Calculated properties

[r2SCAN meta-GGA] ZnIn5Ga [C2/c]: magnitude of the Ga quadrupole coupling constant = 22.6 MHz, Ga NQR frequency ν_NQR (highest line) = 11.5 MHz